Simulation summary

Within MS2, Ti6TeSe [Pm-3] (remark: doubtful: it includes the strain energy of another functional's geometry) is found to have an energy of mixing ΔE_mix (reference states: Ti3Te and Ti3Se, both in space group Pm-3n) of 13.50 meV per atom.